Relaxed structures from a DFT study of W on Ge's site at the 30° Shockley partial in Ge (Fd-3m)

They can include metastable forms and reference structures, such as a clean host or a free molecule. Learned potentials proposed many of the starting structures, and made any amorphous part.

The defect in the dipole's cell (Ge575W, net moment 2 μB), relaxed in r2SCAN:
576
Lattice="21.4749 -19.7064 0.976 20.3655 19.7064 -0.8394 0 0 16.0607" pbc="T T T"
Ge 12.514 9.422 -0.334
Ge 28.771 10.253 -0.284
Ge 17.225 6.144 -0.162
Ge 26.493 6.963 -0.191
Ge 26.472 9.413 -0.2
Ge 14.854 10.235 -0.214
Ge 14.88 12.705 -0.191
Ge 21.942 2.859 -0.051
Ge 17.279 3.686 -0.093
Ge 24.245 3.685 -0.08
Ge 24.188 6.139 -0.136
Ge 19.547 6.958 -0.133
Ge 19.526 9.416 -0.149
Ge 21.846 10.233 -0.146
Ge 21.853 12.692 -0.116
Ge 17.22 13.516 -0.124
Ge 24.168 13.513 -0.144
Ge 24.205 15.97 -0.077
Ge 17.281 15.977 -0.047
Ge 19.621 16.807 -0.023
Ge 19.749 -0.417 0.087
Ge 15.2 0.404 0.073
Ge 22.048 0.404 0.063
Ge 12.935 -0.43 0.153
Ge 12.97 -2.901 0.286
Ge 26.888 -2.863 0.276
Ge 29.325 -6.96 0.436
Ge 10.747 -6.302 0.458
Ge 10.741 -3.896 0.458
Ge 31.689 -3.662 0.525
Ge 8.41 -7.023 0.582
Ge 31.671 -6.14 0.559
Ge 6.141 -2.896 0.7
Ge 34.045 -2.846 0.886
Ge 6.203 -0.41 0.875
Ge 3.947 0.427 0.973
Ge 41.29 -0.426 1.105
Ge 39.005 0.416 1.163
Ge 4.231 2.885 1.201
Ge 34.249 -0.39 1.332
Ge 6.601 3.685 1.282
Ge 6.646 6.152 1.37
Ge 34.559 3.769 1.489
Ge 34.582 6.207 1.535
Ge 8.996 6.935 1.583
Ge 32.254 2.996 1.707
Ge 13.712 6.135 1.749
Ge 29.956 7.011 1.667
Ge 29.943 9.45 1.692
Ge 11.35 10.251 1.654
Ge 9.6 -0.654 1.793
Ge 11.434 2.809 1.754
Ge 13.755 3.669 1.833
Ge 27.662 6.164 1.809
Ge 16.041 6.958 1.83
Ge 16.03 9.421 1.808
Ge 25.313 10.228 1.818
Ge 25.313 12.677 1.843
Ge 18.458 2.862 1.94
Ge 25.411 2.867 1.931
Ge 20.77 3.68 1.944
Ge 27.699 3.713 1.872
Ge 20.713 6.136 1.884
Ge 23.025 6.955 1.872
Ge 23.002 9.409 1.859
Ge 18.359 10.236 1.856
Ge 18.376 12.697 1.887
Ge 20.702 13.517 1.902
Ge 30.076 -0.394 2.031
Ge 25.534 0.411 2.039
Ge 20.753 15.975 1.976
Ge 23.076 16.806 1.955
Ge 16.287 -0.42 2.135
Ge 23.24 -0.419 2.07
Ge 11.749 0.382 2.133
Ge 18.587 0.408 2.092
Ge 18.763 -16.818 2.188
Ge 21.086 -15.987 2.168
Ge 21.136 -13.528 2.245
Ge 21.067 -3.691 2.211
Ge 16.422 -2.876 2.226
Ge 23.379 -2.873 2.218
Ge 16.524 -12.687 2.303
Ge 23.463 -12.71 2.263
Ge 16.524 -10.237 2.33
Ge 23.479 -10.248 2.296
Ge 18.835 -9.42 2.291
Ge 25.808 -9.434 2.346
Ge 18.812 -6.965 2.28
Ge 25.796 -6.97 2.327
Ge 14.172 -6.165 2.345
Ge 21.124 -6.147 2.27
Ge 14.129 -3.711 2.291
Ge 28.083 -3.683 2.327
Ge 28.125 -6.149 2.412
Ge 9.582 -3.01 2.432
Ge 30.402 -2.822 2.414
Ge 32.231 0.64 2.353
Ge 30.492 -10.286 2.517
Ge 11.895 -9.46 2.453
Ge 11.881 -7.021 2.478
Ge 32.852 -6.975 2.596
Ge 7.254 -6.217 2.609
Ge 7.276 -3.778 2.653
Ge 35.196 -6.171 2.787
Ge 7.577 0.374 2.8
Ge 35.246 -3.703 2.872
Ge 37.612 -2.898 2.947
Ge 2.831 -0.427 2.973
Ge 0.548 0.416 3.032
Ge 37.89 -0.438 3.164
Ge 35.632 0.399 3.255
Ge 7.8 2.822 3.271
Ge 35.697 2.885 3.44
Ge 10.176 6.077 3.627
Ge 33.428 7.012 3.562
Ge 10.172 3.581 3.687
Ge 31.097 3.884 3.683
Ge 31.09 6.291 3.687
Ge 12.512 6.931 3.732
Ge 12.519 9.413 3.69
Ge 28.787 10.239 3.73
Ge 26.501 6.973 3.825
Ge 26.476 9.423 3.816
Ge 14.854 10.236 3.805
Ge 14.877 12.708 3.833
Ge 14.949 2.854 3.886
Ge 28.868 2.89 3.866
Ge 17.272 3.678 3.926
Ge 24.249 3.685 3.936
Ge 17.218 6.139 3.856
Ge 24.197 6.141 3.878
Ge 19.541 6.955 3.883
Ge 19.525 9.415 3.866
Ge 21.845 10.234 3.869
Ge 21.859 12.693 3.898
Ge 17.216 13.516 3.899
Ge 24.178 13.514 3.869
Ge 24.225 15.973 3.933
Ge 28.9 0.417 4.015
Ge 21.947 2.862 3.963
Ge 17.271 15.978 3.981
Ge 19.608 16.807 4
Ge 19.789 -0.414 4.093
Ge 26.636 -0.416 4.09
Ge 15.076 0.402 4.123
Ge 22.085 0.408 4.074
Ge 22.219 -16.818 4.168
Ge 17.633 -15.98 4.22
Ge 24.559 -15.988 4.193
Ge 17.594 -3.695 4.234
Ge 19.896 -2.87 4.208
Ge 12.768 -0.455 4.232
Ge 17.67 -13.523 4.29
Ge 24.618 -13.527 4.274
Ge 19.985 -12.702 4.263
Ge 26.958 -12.716 4.342
Ge 19.992 -10.244 4.295
Ge 15.366 -9.421 4.348
Ge 22.312 -9.427 4.3
Ge 15.345 -6.972 4.341
Ge 22.291 -6.969 4.287
Ge 24.613 -6.155 4.317
Ge 17.65 -6.149 4.288
Ge 24.558 -3.697 4.25
Ge 12.972 -2.903 4.308
Ge 26.873 -2.865 4.293
Ge 13.067 -10.263 4.429
Ge 26.985 -10.246 4.368
Ge 29.334 -6.951 4.445
Ge 29.325 -9.435 4.493
Ge 10.7 -6.173 4.482
Ge 31.673 -6.099 4.547
Ge 10.683 -3.71 4.49
Ge 31.688 -3.603 4.485
Ge 8.406 -7.02 4.598
Ge 6.185 -2.926 4.706
Ge 6.4 -0.459 4.822
Ge 34.079 -2.858 4.875
Ge 4.098 0.407 4.938
Ge 32.312 0.638 4.921
Ge 34.452 -0.422 5.24
Ge 41.231 -0.427 5.164
Ge 38.947 0.416 5.233
Ge 4.254 2.876 5.204
Ge 6.615 3.678 5.277
Ge 6.656 6.148 5.373
Ge 34.586 3.778 5.47
Ge 34.591 6.215 5.543
Ge 32.291 2.992 5.59
Ge 9.002 6.938 5.592
Ge 29.95 7.022 5.732
Ge 29.941 9.457 5.733
Ge 11.346 10.269 5.662
Ge 11.403 2.791 5.785
Ge 13.702 6.122 5.773
Ge 27.66 6.159 5.826
Ge 16.034 6.949 5.847
Ge 16.028 9.415 5.824
Ge 25.311 10.226 5.835
Ge 30.271 -0.366 5.93
Ge 13.737 3.65 5.856
Ge 27.703 3.706 5.869
Ge 20.715 6.137 5.897
Ge 23.028 6.955 5.885
Ge 23.001 9.409 5.873
Ge 18.359 10.23 5.871
Ge 18.38 12.692 5.9
Ge 25.307 12.675 5.866
Ge 20.707 13.515 5.915
Ge 18.463 2.863 5.953
Ge 25.412 2.868 5.952
Ge 20.773 3.681 5.959
Ge 20.762 15.975 5.985
Ge 23.087 16.807 5.962
Ge 16.325 -0.421 6.103
Ge 23.222 -0.419 6.113
Ge 18.615 0.409 6.079
Ge 25.51 0.412 6.09
Ge 18.754 -16.816 6.211
Ge 21.079 -15.984 6.191
Ge 21.065 -3.691 6.23
Ge 16.427 -2.877 6.233
Ge 23.376 -2.873 6.236
Ge 21.133 -13.525 6.264
Ge 16.531 -12.682 6.311
Ge 23.46 -12.702 6.281
Ge 16.526 -10.233 6.345
Ge 23.481 -10.24 6.312
Ge 18.837 -9.417 6.308
Ge 18.811 -6.963 6.299
Ge 25.806 -6.959 6.34
Ge 21.123 -6.147 6.288
Ge 14.135 -3.713 6.312
Ge 28.103 -3.661 6.336
Ge 11.574 0.356 6.257
Ge 11.896 -9.462 6.44
Ge 25.812 -9.425 6.363
Ge 11.886 -7.026 6.441
Ge 14.178 -6.167 6.353
Ge 28.139 -6.133 6.42
Ge 30.438 -2.801 6.407
Ge 30.494 -10.282 6.529
Ge 32.839 -6.95 6.6
Ge 7.247 -6.223 6.631
Ge 9.549 -3 6.582
Ge 7.254 -3.787 6.702
Ge 35.185 -6.161 6.808
Ge 35.227 -3.691 6.902
Ge 2.899 -0.425 6.931
Ge 7.391 0.412 6.925
Ge 37.588 -2.887 6.971
Ge 0.614 0.417 7.002
Ge 37.756 -0.418 7.225
Ge 9.528 -0.648 7.257
Ge 35.462 0.451 7.33
Ge 7.764 2.846 7.305
Ge 35.659 2.919 7.464
Ge 10.166 6.084 7.646
Ge 33.432 7.015 7.574
Ge 10.153 3.59 7.709
Ge 31.153 3.712 7.674
Ge 31.137 6.171 7.689
Ge 12.504 6.94 7.747
Ge 12.513 9.426 7.7
Ge 28.771 10.254 7.747
Ge 26.494 6.963 7.839
Ge 26.472 9.413 7.831
Ge 14.854 10.236 7.818
Ge 14.879 12.706 7.842
Ge 29.071 0.446 7.943
Ge 14.965 2.852 7.899
Ge 28.869 2.894 7.869
Ge 17.279 3.686 7.939
Ge 17.225 6.144 7.87
Ge 24.189 6.139 7.895
Ge 19.547 6.958 7.899
Ge 19.526 9.416 7.883
Ge 21.846 10.234 7.886
Ge 21.853 12.692 7.916
Ge 17.22 13.517 7.907
Ge 24.168 13.513 7.888
Ge 21.944 2.86 7.98
Ge 24.246 3.685 7.952
Ge 17.281 15.978 7.984
Ge 24.205 15.97 7.954
Ge 19.622 16.808 8.007
Ge 19.751 -0.416 8.123
Ge 26.765 -0.408 8.064
Ge 15.199 0.404 8.106
Ge 22.051 0.404 8.103
Ge 22.235 -16.817 8.176
Ge 17.617 -15.981 8.24
Ge 24.573 -15.989 8.197
Ge 19.89 -2.871 8.225
Ge 12.934 -0.43 8.185
Ge 17.663 -13.522 8.307
Ge 24.626 -13.528 8.282
Ge 19.981 -12.702 8.28
Ge 19.995 -10.243 8.311
Ge 22.315 -9.423 8.317
Ge 22.299 -6.964 8.301
Ge 17.64 -6.148 8.305
Ge 24.622 -6.147 8.33
Ge 17.587 -3.692 8.251
Ge 24.57 -3.687 8.263
Ge 12.97 -2.901 8.317
Ge 26.892 -2.861 8.304
Ge 26.966 -12.723 8.351
Ge 26.987 -10.25 8.381
Ge 13.051 -10.244 8.444
Ge 15.361 -9.426 8.363
Ge 15.334 -6.976 8.359
Ge 29.324 -9.432 8.506
Ge 29.33 -6.947 8.461
Ge 10.747 -6.302 8.489
Ge 10.741 -3.896 8.489
Ge 31.671 -3.59 8.504
Ge 8.41 -7.022 8.613
Ge 31.665 -6.087 8.564
Ge 6.141 -2.896 8.731
Ge 34.045 -2.831 8.904
Ge 6.202 -0.41 8.907
Ge 3.946 0.428 9.005
Ge 41.298 -0.426 9.137
Ge 39.015 0.417 9.193
Ge 4.232 2.886 9.232
Ge 34.281 -0.379 9.337
Ge 6.601 3.687 9.312
Ge 6.647 6.155 9.399
Ge 34.567 3.778 9.515
Ge 34.588 6.214 9.562
Ge 8.996 6.94 9.612
Ge 32.261 3.019 9.725
Ge 29.958 7.013 9.698
Ge 29.944 9.451 9.723
Ge 11.344 10.275 9.679
Ge 9.599 -0.654 9.823
Ge 11.434 2.809 9.784
Ge 13.712 6.136 9.78
Ge 27.668 6.158 9.834
Ge 16.029 9.423 9.84
Ge 25.314 10.226 9.849
Ge 13.754 3.67 9.864
Ge 27.711 3.704 9.885
Ge 20.714 6.136 9.915
Ge 16.041 6.959 9.861
Ge 23.026 6.955 9.904
Ge 23.003 9.409 9.889
Ge 18.358 10.237 9.887
Ge 18.374 12.699 9.918
Ge 25.314 12.677 9.875
Ge 20.701 13.517 9.933
Ge 30.097 -0.375 10.035
Ge 18.459 2.862 9.971
Ge 25.421 2.866 9.959
Ge 20.772 3.68 9.976
Ge 20.752 15.976 10.008
Ge 23.075 16.806 9.987
Ge 23.267 -0.416 10.101
Ge 18.587 0.407 10.125
Ge 25.571 0.411 10.063
Ge 18.765 -16.816 10.217
Ge 21.088 -15.986 10.199
Ge 21.071 -3.688 10.242
Ge 23.385 -2.87 10.249
Ge 16.288 -0.42 10.166
Ge 11.748 0.382 10.164
Ge 21.138 -13.526 10.276
Ge 16.528 -12.682 10.332
Ge 23.464 -12.707 10.293
Ge 23.481 -10.245 10.326
Ge 18.838 -9.416 10.321
Ge 18.815 -6.962 10.309
Ge 21.128 -6.144 10.3
Ge 14.129 -3.711 10.322
Ge 16.422 -2.876 10.257
Ge 32.265 0.657 10.314
Ge 16.527 -10.233 10.36
Ge 25.81 -9.431 10.376
Ge 25.8 -6.966 10.356
Ge 14.173 -6.165 10.376
Ge 28.128 -6.142 10.439
Ge 28.09 -3.674 10.357
Ge 30.408 -2.802 10.431
Ge 30.492 -10.279 10.544
Ge 11.897 -9.46 10.484
Ge 11.882 -7.021 10.508
Ge 9.582 -3.011 10.463
Ge 32.84 -6.939 10.613
Ge 7.255 -6.218 10.64
Ge 7.277 -3.779 10.684
Ge 35.191 -6.16 10.814
Ge 7.577 0.374 10.831
Ge 35.235 -3.693 10.9
Ge 37.607 -2.895 10.976
Ge 2.83 -0.427 11.006
Ge 0.546 0.416 11.066
Ge 37.898 -0.439 11.193
Ge 35.645 0.405 11.272
Ge 7.8 2.823 11.301
Ge 35.698 2.888 11.468
Ge 33.432 7.013 11.592
Ge 10.172 3.583 11.717
Ge 31.1 3.887 11.709
Ge 10.176 6.08 11.656
Ge 31.096 6.292 11.716
Ge 12.515 9.423 11.713
Ge 12.511 6.938 11.758
Ge 26.479 9.418 11.845
Ge 14.851 10.242 11.834
Ge 28.789 10.236 11.761
Ge 14.95 2.853 11.916
Ge 28.871 2.898 11.89
Ge 17.218 6.139 11.886
Ge 24.2 6.138 11.907
Ge 19.541 6.955 11.913
Ge 26.506 6.966 11.851
Ge 19.525 9.415 11.896
Ge 21.845 10.234 11.9
Ge 14.871 12.714 11.862
Ge 21.859 12.693 11.928
Ge 17.212 13.519 11.929
Ge 24.178 13.514 11.899
Ge 21.953 2.861 11.992
Ge 17.272 3.678 11.956
Ge 24.256 3.682 11.965
Ge 17.266 15.98 12.011
Ge 24.225 15.973 11.963
Ge 19.604 16.807 12.03
Ge 19.797 -0.414 12.121
Ge 26.697 -0.399 12.12
Ge 22.095 0.407 12.098
Ge 28.992 0.427 12.074
Ge 22.219 -16.817 12.199
Ge 17.634 -15.979 12.249
Ge 24.559 -15.988 12.224
Ge 19.898 -2.869 12.237
Ge 15.075 0.401 12.153
Ge 17.671 -13.522 12.319
Ge 24.619 -13.526 12.304
Ge 19.986 -12.701 12.293
Ge 19.993 -10.242 12.325
Ge 22.314 -9.425 12.33
Ge 22.294 -6.966 12.317
Ge 24.617 -6.151 12.347
Ge 17.651 -6.148 12.318
Ge 17.596 -3.695 12.264
Ge 24.568 -3.691 12.281
Ge 12.971 -2.903 12.339
Ge 26.883 -2.854 12.323
Ge 12.767 -0.456 12.262
Ge 26.959 -12.715 12.372
Ge 26.985 -10.245 12.398
Ge 15.368 -9.421 12.378
Ge 15.346 -6.971 12.371
Ge 13.069 -10.263 12.46
Ge 29.325 -9.433 12.523
Ge 29.33 -6.948 12.474
Ge 10.7 -6.173 12.513
Ge 10.683 -3.711 12.521
Ge 31.68 -3.564 12.522
Ge 8.407 -7.022 12.63
Ge 31.663 -6.08 12.579
Ge 6.185 -2.926 12.737
Ge 34.079 -2.836 12.906
Ge 6.399 -0.459 12.853
Ge 32.282 0.622 12.865
Ge 4.098 0.407 12.969
Ge 41.224 -0.426 13.198
Ge 4.254 2.876 13.235
Ge 34.443 -0.396 13.252
Ge 38.937 0.415 13.269
Ge 6.615 3.678 13.307
Ge 6.656 6.148 13.404
Ge 34.583 3.77 13.501
Ge 32.285 2.973 13.613
Ge 34.588 6.209 13.575
Ge 9.002 6.937 13.622
Ge 11.345 10.27 13.689
Ge 11.403 2.792 13.814
Ge 13.701 6.123 13.799
Ge 29.954 7.015 13.764
Ge 29.943 9.452 13.765
Ge 13.737 3.651 13.884
Ge 27.705 3.703 13.899
Ge 20.716 6.137 13.927
Ge 27.661 6.157 13.857
Ge 16.034 6.95 13.876
Ge 23.029 6.954 13.913
Ge 16.027 9.416 13.852
Ge 23.001 9.407 13.902
Ge 18.358 10.231 13.9
Ge 25.312 10.224 13.864
Ge 18.379 12.692 13.929
Ge 25.308 12.673 13.895
Ge 20.706 13.515 13.944
W 30.316 -0.431 14.039
Ge 18.464 2.863 13.982
Ge 25.414 2.865 13.983
Ge 20.775 3.681 13.987
Ge 20.761 15.975 14.014
Ge 23.086 16.807 13.992
Ge 16.326 -0.421 14.13
Ge 23.233 -0.418 14.138
Ge 18.616 0.409 14.105
Ge 25.526 0.408 14.11
Ge 18.751 -16.817 14.242
Ge 21.077 -15.986 14.222
Ge 21.131 -13.526 14.294
Ge 16.53 -12.686 14.342
Ge 23.458 -12.705 14.312
Ge 23.477 -10.244 14.343
Ge 18.837 -9.419 14.339
Ge 18.811 -6.964 14.329
Ge 21.124 -6.147 14.318
Ge 14.135 -3.714 14.343
Ge 21.067 -3.691 14.259
Ge 16.427 -2.877 14.263
Ge 23.378 -2.872 14.265
Ge 11.575 0.356 14.287
Ge 16.525 -10.235 14.375
Ge 25.809 -9.433 14.394
Ge 25.797 -6.968 14.372
Ge 14.178 -6.168 14.383
Ge 28.09 -3.683 14.367
Ge 11.896 -9.464 14.471
Ge 11.886 -7.027 14.471
Ge 28.129 -6.154 14.454
Ge 30.446 -2.873 14.535
Ge 30.493 -10.283 14.559
Ge 32.835 -6.948 14.627
Ge 9.549 -3 14.612
Ge 7.247 -6.224 14.661
Ge 7.254 -3.787 14.733
Ge 35.181 -6.156 14.839
Ge 35.223 -3.684 14.93
Ge 37.584 -2.886 15.004
Ge 2.898 -0.425 14.962
Ge 0.611 0.416 15.034
Ge 7.392 0.412 14.955
Ge 9.529 -0.648 15.287
Ge 37.733 -0.416 15.26
Ge 7.764 2.845 15.335
Ge 35.428 0.451 15.37
Ge 35.653 2.915 15.499
Ge 33.43 7.01 15.606
Ge 10.154 3.589 15.739
Ge 31.152 3.692 15.708
Ge 10.167 6.083 15.676
Ge 31.137 6.158 15.723
Ge 12.505 6.937 15.774
Ge 14.965 2.853 15.928
Ge 28.856 2.91 15.917
Ge 29.037 0.457 15.998
Ge 26.736 -0.409 16.114
Ge 22.233 -16.818 16.206
Ge 24.571 -15.991 16.228
Ge 17.613 -15.983 16.272
Ge 17.66 -13.525 16.338
Ge 24.624 -13.53 16.312
Ge 19.979 -12.704 16.311
Ge 19.992 -10.245 16.342
Ge 22.313 -9.426 16.347
Ge 22.296 -6.966 16.332
Ge 17.639 -6.149 16.335
Ge 17.586 -3.693 16.281
Ge 24.566 -3.689 16.293
Ge 19.889 -2.871 16.254
Ge 26.964 -12.727 16.382
Ge 26.984 -10.256 16.413
Ge 15.36 -9.429 16.394
Ge 15.333 -6.978 16.389
Ge 24.619 -6.15 16.362
Ge 13.05 -10.248 16.475
Ge 29.322 -9.443 16.538
